DFT results

Q: What does r2SCAN+rVV10 give for atomic H adsorbed on Ir(111), with a quarter layer of O in fcc hollows (2×2) (coverage 0.98 per nm²)?
A: The min. d(H–Ir), adsorbate H to surface Ir is 1.58 angstrom.